Computed values

At the MACE-MPA-0 (machine-learned potential) level, lanthanum thallium sulfide (LaTlS₂) (Imma) shows a formation energy per atom of -1.42 eV/atom. According to MACE-MPA-0 (machine-learned potential), chromium nickel carbide (Cr₂Ni₂C) (R-3m) has a lowest zone-center optical phonon frequency (negative if imaginary) of 74.67 cm⁻¹. Experimentally, TaPb2ScO6 (perovskite) at ambient pressure has a refractive index of 2.471 (single crystal, at 633 nm, prism critical angle). At the HSE06+BSE level, cubic double perovskite TaPb₂ScO₆ (pressure: 3 GPa) shows a real part of the complex refractive index at 589 nm with excitonic effects of 2.656. According to GGA-PBEsol, Ga₂SiO₅ (Pnma) (pressure: 9 GPa) has a computed minimum direct band gap of 3.890 eV. At the PET-OMat-S (machine-learned potential) level, TlYbSe2 (P63/mmc) shows a V/N of 28.7 Å³/atom. At the HISS level, SnAg₄SiS₆ (Cm) (shear strain of +4.5% between the [100] and [010] directions) shows a computed bandgap of 1.50 eV. At the PET-OMAD-S (machine-learned potential) level, Zn₂Mg₂STe₃ (R3m) (remark: without LO-TO splitting) shows a maximum zone-center phonon frequency (no LO-TO splitting) of 361 cm⁻¹. At the HSE level, Hf4PdPtNi2Si4 (Pm) shows a formation energy per atom of -0.92 eV/atom.